First-principles data

GaGeH3CO3 (P-1, No. 2) | r2SCAN+D4 | density: 3.07 g/cm³ | energy above competing phases: 90 meV/atom
YCu3V4O12 (Im-3) | r2SCAN | density: 5.79 g/cm³ | energy above competing phases: 59 meV/atom | cohesive energy: 5.71 eV/atom | states at Fermi level: 0.32 per eV per atom
W7In8Se14S8 (P-6, No. 174) | r2SCAN | density: 6.10 g/cm³ | energy above competing phases: 54 meV/atom | cohesive energy: 4.31 eV/atom
Gd2CrO6 (C2/c) | r2SCAN | density: 6.43 g/cm³ | energy above competing phases: 28 meV/atom | cohesive energy: 6.11 eV/atom
ZrTl2O5 (Pnma, No. 62) | r2SCAN | density: 8.61 g/cm³ | energy above competing phases: 67 meV/atom | cohesive energy: 4.83 eV/atom
Ir4Ho5Si10 (P4/mbm, No. 127) | r2SCAN | density: 9.30 g/cm³ | energy above competing phases: 20 meV/atom | states at Fermi level: 0.35 per eV per atom
Rh12Th2As7 (P-3, No. 147) | r2SCAN | density: 10.89 g/cm³ | energy above competing phases: 6 meV/atom | cohesive energy: 5.39 eV/atom | states at Fermi level: 0.65 per eV per atom
NaGa3O5 (C2/m) | r2SCAN | density: 5.49 g/cm³ | energy above competing phases: 16 meV/atom | cohesive energy: 4.70 eV/atom
Ni2Co2LaCsGe4 (P-4m2, No. 115) | r2SCAN | density: 6.37 g/cm³ | energy above competing phases: 105 meV/atom | cohesive energy: 4.22 eV/atom | states at Fermi level: 0.54 per eV per atom
ScPd4Cd3 (I4/mmm) | r2SCAN | density: 9.88 g/cm³ | energy above competing phases: -7 meV/atom | cohesive energy: 3.57 eV/atom | states at Fermi level: 0.28 per eV per atom
Pd2Rh2Zr (Cmmm, No. 65) | r2SCAN | density: 11.02 g/cm³ | energy above competing phases: 6 meV/atom | cohesive energy: 5.59 eV/atom | states at Fermi level: 0.74 per eV per atom
Ge2Ta4N3 (P-6m2) | r2SCAN | density: 13.02 g/cm³ | energy above competing phases: 212 meV/atom | cohesive energy: 6.76 eV/atom | states at Fermi level: 0.23 per eV per atom
Ga5In3Zn8O20 (P6_3/mmc, No. 194) | r2SCAN | density: 6.16 g/cm³ | energy above competing phases: 33 meV/atom | cohesive energy: 4.33 eV/atom
Cs4TiO4 (I-4) | r2SCAN | density: 4.57 g/cm³ | energy above competing phases: 43 meV/atom | cohesive energy: 4.26 eV/atom
ZnSiN2 (I-42d) | r2SCAN+rVV10 | density: 4.95 g/cm³ | energy above competing phases: 6 meV/atom | cohesive energy: 5.03 eV/atom
Hg2Rh5RuTi7 (I4mm, No. 107) | r2SCAN | density: 9.51 g/cm³ | energy above competing phases: 38 meV/atom | cohesive energy: 5.12 eV/atom | states at Fermi level: 0.71 per eV per atom